At the SevenNet-0 (machine-learned potential) level, ScAg3As2O8 in C2/m shows an enthalpy of formation of -1.33 eV per atom.
According to HISS, ScInAl2N4 in C2/m (remark: without LO-TO splitting) has a highest optical phonon frequency at Γ of 721 cm-1.
At the PBEsol level, Sc4AsS3 in I4/mmm shows a DOS near E_F (about ±0.4 eV) of 0.458 states/eV per atom, a VRH shear modulus G of 60.68 GPa, a polycrystalline Young's modulus (Hill) of 152.6 GPa, an elastic constant C11 of 252.8 GPa, an elastic constant C12 of 30.05 GPa and an elastic constant C13 of 30.34 GPa.
According to HSE06, Fe4AlGa3Ge4 in I4mm has a DOS near E_F (about ±0.4 eV) of 0.305 states/eV per atom, a VRH shear modulus G of 97.75 GPa, a polycrystalline Young's modulus (Hill) of 240.8 GPa, a Γ-point frequency of the computational cell's topmost phonon branch of 366.2 cm-1, an energy of mixing ΔE_mix (reference states: FeAlGe and FeGaGe, both in space group P4/nmm) of -0.786 meV atom⁻¹ and a ν (Hill average) of 0.232.